Calculated properties

[r2SCAN] Ca2MgWN4 (Pmn21): average longitudinal optical (LO) phonon energy = 68 meV
[r2SCAN] Nd2MgTiO6 (P21/c): average longitudinal optical (LO) phonon energy = 74 meV